Calculated properties

formula; space group; case; theory; remark; result
Hf5Si3; P63/mcm; r2SCAN structure; LAK + Boltzmann transport with a constant mean free path; not checked against measurements; "three-axis-averaged transverse orbital Δρ/ρ(0) at Bℓ = 100 T nm (ℓ the mean free path) 2.5 %; three-axis-averaged transverse orbital Δρ/ρ(0) at Bℓ = 1000 T nm (ℓ the mean free path) 44 %; orbital LMR at B × MFP = 100 T nm (mean of three axes) 1.1 %; orbital LMR at B × MFP = 1000 T nm (mean of three axes) 15 %"
single Ru atom on free-standing 1H-MoS2 monolayer with a double O_S substitution at one S column; -; where it lands, in a periodic sheet of 81 atoms; r2SCAN+rVV10; -; "E_HOMO vs. vacuum level on the side with the atom -5.15 eV; ε_LUMO relative to E_vac on the atom's side -4.43 eV"
amorphous InGaZnO_x (In/Ga/Zn molar ratio 2/1/2); -; Ga atom (bonded to 6 O at 1.89 to 2.10 Å), defect-free, quenched sample 4; LAK on r2SCAN geometries; "such values missed their lab check; a learned potential made the glass; the sign means little, as η is near 1"; ⁷¹Ga quadrupolar coupling constant C_Q 14.5 MHz
Si0.5Ge0.5(100) 2×1 with a single Cl bonded to each dimer atom; -; "etch step (*Si)SiCl3 + H(g) → *Si• + SiHCl3(g) (H• breaking the last Si-Si back bond; once the site has reacted with 2 Cl2), 1.22 nm² cell"; r2SCAN+rVV10; "includes the strain of a crowded layer; one random arrangement of the alloy; the saddle covers only part of the step"; "ZPE correction to E_a (from the adsorbed state) 0.04 eV; difference in zero-point vibrational energy between the transition state and the separated reactants 0.06 eV"
monoclinic ZrO2; -; antimony atom occupying a zirconium lattice site; r2SCAN with HSE06 band edges; "such peaks were too low in GaN; this method missed its lab check on levels"; PL band maximum ħω_max for radiative capture of a VBM hole in charge state -1 1.99 eV
Mo; Im-3m; C trapped at a vacancy, C next to 5 Mo; r2SCAN; -; "lowest of the three local vibrational mode energies of C (host atoms fixed) 60 meV; ħω_2 of C in the frozen host (ω_1 ≤ ω_2 ≤ ω_3) 71 meV; vibrational quantum hν of C in a rigid host (stiffest of three modes) 71 meV"
Ru(0001) (bare) versus SiOCH, represented by methylated amorphous SiO2 with 2.8 Si–CH3 and 1.4 OH per nm²; -; "initial uptake of (2,4-dimethylpentadienyl)(ethylcyclopentadienyl)ruthenium after the inhibitor acetylacetone (enol) (100 Pa; a full layer wherever it stays), precursor at 10 Pa"; transition-state theory on rev-vdW-DF2//r2SCAN+rVV10 (no better than guessing on published processes); "this method missed its lab check on sticking probabilities; first steps on ideal surfaces, not a film's selectivity; one patch of a glass that a learned potential made; the slab may have a lower form; this approach missed its lab check on selectivity; uptake on Ru(0001) may be too high; uptake on SiOCH may be too low"; "log10 of the Ru(0001)/SiOCH uptake rate ratio at 250 °C -0.6; log10 of the Ru(0001)/SiOCH uptake rate ratio at 350 °C -0.6"
asymmetric 52.2° grain boundary (5 -11 3)/(-5 -9 7) (Σ31) in bcc W; -; -; r2SCAN + Landauer transport; this method missed its lab check; "area-normalized resistance 1.46 fΩ m²; average electron reflection coefficient, incident from the (5 -11 3) grain 55.7 %; average electron reflection coefficient, incident from the (-5 -9 7) grain 54.9 %; ballistic Landauer conductance per unit area 0.3776 ×10¹⁵ S/m²"
the gas-phase dissociative electron attachment e⁻ + HMe-amd → CH3NC(CH3)NH⁻ + CH3; -; parent molecule: N,N'-dimethylacetamidine; B2GP-PLYP-D3(BJ)//ωB97X-D3(BJ); not checked against measurements; E_th (thermochemical, 0 K) 1.38 eV
the gas-phase dissociative electron attachment e⁻ + CrO2Cl2 → CrOCl2⁻ + O; -; -; B2GP-PLYP-D3(BJ)//ωB97X-D3(BJ); "not checked against measurements; the double hybrid and the other functionals disagree"; E_th (thermochemical, 0 K) 3.10 eV
an O vacancy holding one H in amorphous In-Ga-Zn oxide (In:Ga:Zn = 1:3:2); -; mean over 3 sites with 3 Ga around the site, Fermi level at the conduction band minimum, against ½O2 and ½H2; HSE06; "a learned potential made the glass; not checked against measurements"; energy of formation for charge state +1 4.44 eV
decomposition of adsorbed BN(C(CH3)(NCH3))(CH3) to adsorbed Me-amd and an adsorbed boron atom on Ru(10-11); -; Me-amd: N,N'-dimethylacetamidinate; rev-vdW-DF2; -; "boron-nitrogen distance in the activated complex (bond being broken) 2.10 angstrom; ν_imag of the transition state (magnitude, slab frozen) 269 cm⁻¹; net charge on the adsorbate at the saddle point (Bader partitioning) -0.32 e; E_ZPE(TS) − E_ZPE(IS) -0.06 eV"
nitrogen substituting for oxygen in amorphous indium zinc oxide with In:Zn = 1:5; -; at an O site originally bonded to Zn at 2.02 Å, Zn at 2.04 Å, Zn at 2.05 Å, In at 2.30 Å, Fermi level at the conduction band minimum, against ½N2 and ½O2; HSE06; "a learned potential made the glass; not checked against measurements, and a related check on crystals missed; a single hole may be bound too weakly; one site in one model"; energy of formation for charge state 0 4.62 eV
the gas-phase dissociative electron attachment e⁻ + HfH(NMe2)2 → Hf(NMe2)2⁻ + H; -; -; B2GP-PLYP-D3(BJ)//ωB97X-D3(BJ); not checked against measurements; E_th (thermochemical, 0 K) 2.96 eV
bare NiAl(110); -; "Cl atom (bonded to Al of the surface; one of 4 alike) of intact adsorbed SnCl4, coverage 1.08 per nm²"; r2SCAN ΔSCF on r2SCAN+rVV10 geometries; "its lab check passed, but had no case like this; partly dissociated, with a bond stretched by over 18%; at best metastable, as a reacted form is lower"; Fermi-referenced Cl 2p3/2 XPS binding energy calibrated to a single measured peak 198.06 eV
the aqueous equilibrium [Sb(OH)3] + C3H4O4 ⇌ [Sb(C3H2O4)(OH)(H2O)2]; -; ligand, in any protonation state: malonate; ωB97M-V/SMD//B3LYP-D4 with 12 explicit outer waters; not checked against measurements, and ωB97M-V/SMD's mean absolute error on binding constants is 1.8 log units; "log_10 K (25 °C) 3.0; ΔG°_rxn(25 °C) -17.2 kJ/mol"